DFT results

Within PET-OMat-S+D3(BJ) (machine-learned potential), a sheet of BiSbSe2Te (+2.25% biaxial strain in its plane) is found to have a minimum optical phonon frequency ω_min at the Γ point (imaginary modes negative) of 46.87 1/cm.
Within GGA-PBEsol, tetragonal SrPbGe2O6 (space group P4/mmm, no. 123) is found to have a minimum optical phonon frequency ω_min at the Γ point (imaginary modes negative) of -101.3 1/cm.
monoclinic B5N2P2As (space group Cm, no. 8) was studied in MACE-MPA-0 (machine-learned potential), where its minimum optical phonon frequency ω_min at the Γ point (imaginary modes negative) equals 155.8 1/cm.
1T-HfS2 (under biaxial strain of -3% in the (0001) plane, other dimensions fixed) was studied in LDA, where its minimum optical phonon frequency ω_min at the Γ point (imaginary modes negative) equals 154.4 1/cm.